Simulation summary

| compound | symmetry | case | method | N(E) within ~0.2 eV of EF [states/eV per atom] |
|---|---|---|---|---|
| Ba2SrAlO | P4/mmm | same cell size and shape as Ba2SrInO | WC | 0.759 |
| MoNiAg2Al6 | Amm2 | -2% uniaxial strain along [100] | vdW-DF-cx | 0.342 |